Measurements on KNa2Sb (Fm-3m) find a band gap of 1.0 eV. According to HSE, KNa$_2$Sb (No. 225) has a theoretical band-gap energy of 1.48 eV.

According to HSE, MgCd$_4$O$_5$ (No. 139) has a theoretical band-gap energy of 1.19 eV.

According to GGA-PBEsol, a MgHg$_3$SeTe$_3$(11$\bar{2}$0) slab (No. 160) (9.1 Å slab) has a theoretical band-gap energy of 0.91 eV.

According to GGA-PBEsol, a thin film exposing the (100) face of Ti$_2$Pt$_2$In (slab thickness of about 7 Å, indexed in the ordered cell, Pt atoms nearest the surface replaced with Pd) has a theoretical band-gap energy of 0.00 eV.

According to HSE, a La$_4$PdZn(101) slab (No. 124) (7.0 Å slab) has a theoretical band-gap energy of 0.00 eV.

At the rev-vdW-DF2 level, a thin film exposing the (11$\bar{2}$0) face of PbSnTe$_2$ (parent-cubic {110} orientation, with a thickness of about 9 Å) shows a theoretical band-gap energy of 0.57 eV.

At the HSE level, Bi$_4$SnSiO$_{10}$ (No. 8) shows a theoretical band-gap energy of 3.53 eV.

At the HSE level, a two-dimensional structure of CoCl$_3$ (No. 12) (3 monolayers) shows a theoretical band-gap energy of 3.42 eV.

At the HSE level, Sr$_2$LaF$_8$ (No. 71) shows a theoretical band-gap energy of 0.00 eV.

At the PBEsol+DMFT level, Zn$_2$Cu$_3$NiSe$_8$ (No. 44) shows a theoretical band-gap energy of 0.00 eV.

At the HSE12s+SOC level, Hf2Zr2N3 (C2/m) shows a theoretical band-gap energy of 0.00 eV.

According to GGA-PBEsol, the (010) surface of ThTlTe2Br (P21/m) (4.4 Å film) has a theoretical band-gap energy of 1.68 eV.

According to r2SCAN+rVV10, Sc$_8$Fe$_2$InGa$_5$ (No. 139) has a theoretical band-gap energy of 0.00 eV.

At the r2SCAN+rVV10 level, CoPt$_2$Cu$_4$ (No. 71) shows a theoretical band-gap energy of 0.00 eV.

According to DFT-LDA, Pd3AuCu4Sn4 (I4mm) has a theoretical band-gap energy of 0.00 eV.

According to HSE, InGa$_3$ScAlN$_6$ (No. 146) has a theoretical band-gap energy of 3.00 eV.

At the DSH level, CsCuCdSeS (No. 12) shows a theoretical band-gap energy of 3.85 eV.

According to GGA-PBEsol, the (100) surface of CaGa4 (I4/mmm) (13.0 Å film) has a theoretical band-gap energy of 0.00 eV.

According to GAM, KPF6 (R-3) has a theoretical band-gap energy of 7.52 eV.

At the HSEsol level, Mg$_2$HgZnSe$_4$ (No. 121) shows a theoretical band-gap energy of 2.07 eV.

According to HSE, a thin film exposing the (110) face of NiAu$_2$Zn (thickness ≈ 8 Å, Pd substituted for the outermost Au) has a theoretical band-gap energy of 0.00 eV.

According to TASK, Ag2HgSiSe2Te2 (C2) has a theoretical band-gap energy of 1.29 eV.

At the HISS level, an YNb$_2$O$_6$(010) slab (No. 12) (3.8 Å slab) shows a theoretical band-gap energy of 0.00 eV.

According to GGA-PBEsol, VPO$_5$ (No. 129) has a theoretical band-gap energy of 1.60 eV.